Calculated properties

With r²SCAN, we obtain for a (100) surface slab of Ba-Mg-In compound BaMgIn3 (around 7 angstroms thick, outermost indium swapped out for aluminum) a work function of 3.30 eV.

Calculations on a neutral vacant Mo site (Va(Mo)) in monoclinic Mo2Si3C5 (Cm) (30-atom simulation cell) with PBEsol (remark: doubtful: the average over energy may be far from the value at the Fermi level itself, and can even change the other way) yield a N(E) within ~0.4 eV of E_F of 0.399 states/eV per atom.

Calculations on a neutral Si-on-Ge antisite (Si(Ge)) (site 2 of 8) in monoclinic SnGe4Si (Pm) (24-atom supercell, elemental reference states) with r²SCAN yield a defect formation energy of 0.04 eV.

Calculations on Fe incorporated on the Ni sublattice (Fe(Ni)) (11-fold site) in hexagonal Ni-Sn compound Ni2Sn (P6_3/mmc) (substitution level 1/24) with r²SCAN yield a N(E) within ~0.4 eV of E_F of 0.594 states/eV per atom, a spin polarization near the Fermi level of -5.49 %, a net spin magnetization integrated over the cell of 2.518 μ_B and a maximum atom-resolved spin moment of 2.452 μ_B.

With HSE06, we obtain for the tetragonal strontium iridium silicide SrIr2Si2(100) surface (I4/mmm) (d_slab = 8.2 Å) (remark: doubtful) a work function of 4.06 eV.

Calculations on F incorporated on the O sublattice (F(O)) in tetragonal calcium tungsten oxide CaWO4 (I4_1/amd) (substitution level 1/24) with PBEsol yield a net spin magnetization integrated over the cell of 1 μ_B.

With r2SCAN+D3(BJ), we obtain for a neutral vacant Se site (Va(Se)) (site 1 of 6) in trigonal TaPt3Se6Te2 (P3m1) (36-atom supercell, elemental reference states) a defect formation energy of 2.68 eV.

With PBEsol, we obtain for As incorporated on the Pt sublattice (As(Pt)) in L12 PtNi3 (Pm-3m) (substitution level 1/8) a unit-cell edge length a of 3.592 angstrom, a doped-site bond distance d_avg, averaged over the 12 nearest neighbours of 2.518 angstrom and a per-atom volume change ΔV/V_0 of -0.741 %.